DFT results

Rb3Fe2O5 (Cm) was studied in r2SCAN+U, where its formation energy per atom equals -1.6 eV atom⁻¹.
Ce2Ti3Ge4 (P21/c) was studied in DFT (PBE), where its formation energy per atom equals -0.7 eV atom⁻¹.
cubic intermetallic LiZrRuIn (F-43m) was studied in r2SCAN meta-GGA, where its formation energy per atom equals -0.3 eV atom⁻¹.
Within r2SCAN meta-GGA, trigonal Li₂MnS₂ (lithium manganese sulfide) (P-3m1) is found to have a formation energy per atom of -1.3 eV atom⁻¹.
rhombohedral CuCrP₂Se₆ (copper chromium selenophosphate) (R3) was studied in DFT (PBE), where its formation energy per atom equals -0.2 eV atom⁻¹.
NaMn2N3 (C2/m) was studied in r2SCAN meta-GGA, where its formation energy per atom equals -0.4 eV atom⁻¹.
hexagonal Cs₃As (cesium arsenide) (P6₃/mmc) was studied in r2SCAN+rVV10, where its formation energy per atom equals -0.5 eV atom⁻¹.
vacancy-ordered double perovskite cesium hexabromopalladate(IV) was studied in optB86b-vdW, where its formation energy per atom equals -1.1 eV atom⁻¹.
Within r2SCAN+rVV10, KHSO4 (P212121) is found to have a formation energy per atom of -1.7 eV atom⁻¹. In the lab, KHSO4 (Pbca) shows a formation enthalpy of -1161 kJ/mol (298 K).
orthorhombic RbFeO₂ (rubidium ferrite) (Pna2₁) was studied in r2SCAN+U, where its formation energy per atom equals -1.8 eV atom⁻¹.
Within r2SCAN meta-GGA, triclinic Rb₄Pb₂Ti₃O₇ (rubidium lead titanium oxide) (P-1) is found to have a formation energy per atom of -2.3 eV atom⁻¹.
Within r2SCAN meta-GGA, orthorhombic intermetallic EuPtAl (Pnma) is found to have a formation energy per atom of -1.0 eV atom⁻¹.
Ba2YRuO6 (Fm-3m) was studied in HSE06 hybrid DFT, where its formation energy per atom equals -2.6 eV atom⁻¹.
Within DFT (PBE), rhombohedral NaCuCl₂ (sodium copper chloride) (R-3m) is found to have a formation energy per atom of -1.1 eV atom⁻¹.
cubic antiperovskite Ba₃BiN was studied in r2SCAN+rVV10, where its formation energy per atom equals -1.0 eV atom⁻¹.
Cs2CaSnBr6 (P21/c) was studied in HSEsol, where its formation energy per atom equals -1.7 eV atom⁻¹.
orthorhombic B₂CsO₆Ta (Amm2) was studied in DFT (PBEsol), where its formation energy per atom equals -2.6 eV atom⁻¹.
Within HSE06 hybrid DFT, orthorhombic Cl₆KMn₄N (Pma2) is found to have a formation energy per atom of -1.4 eV atom⁻¹.
monoclinic MnP₄ (manganese tetraphosphide) (C2/c) was studied in r2SCAN meta-GGA, where its formation energy per atom equals -0.3 eV atom⁻¹.
KNpO4 (I4mm) was studied in r2SCAN meta-GGA, where its formation energy per atom equals -2.6 eV atom⁻¹.
Within r2SCAN meta-GGA, orthorhombic intermetallic Mn₅Au₃Ga (Amm2) is found to have a formation energy per atom of -0.3 eV atom⁻¹.
orthorhombic BaPb₂F₆ (barium lead fluoride) (Pnma) was studied in HSEsol, where its formation energy per atom equals -2.9 eV atom⁻¹.
Within r2SCAN+rVV10, HgAuTeCl (P21/m) is found to have a formation energy per atom of -0.3 eV atom⁻¹.
hexagonal Rb₃Mn₂Br₇ (rubidium manganese bromide) (P6₃) was studied in r2SCAN meta-GGA, where its formation energy per atom equals -1.6 eV atom⁻¹.
tetragonal Ra₂OsO₅ (radium osmium oxide) (P4/mmm) was studied in r2SCAN meta-GGA, where its formation energy per atom equals -2.1 eV atom⁻¹.
Li3GdCl6 (C2/m) was studied in r2SCAN+rVV10, where its formation energy per atom equals -2.3 eV atom⁻¹.
Zr4SiP (I422) was studied in r2SCAN meta-GGA, where its formation energy per atom equals -1.0 eV atom⁻¹.
hexagonal Pb₂HgF₆ (lead mercury fluoride) (P-62m) was studied in r2SCAN+rVV10, where its formation energy per atom equals -2.3 eV atom⁻¹.
Within r2SCAN meta-GGA, cubic intermetallic LuRhPdSn (F-43m) is found to have a formation energy per atom of -0.8 eV atom⁻¹.
trigonal ScCrIrO₆ (scandium chromium iridium oxide) (P-31c) was studied in r2SCAN meta-GGA, where its formation energy per atom equals -2.1 eV atom⁻¹.
trigonal Cs₂RhN₂ (cesium rhodium nitride) (P-3m1) was studied in r2SCAN meta-GGA, where its formation energy per atom equals -0.2 eV atom⁻¹.
trigonal LuAl₃Se₆ (lutetium aluminum selenide) (P-31c) was studied in r2SCAN+rVV10, where its formation energy per atom equals -1.2 eV atom⁻¹.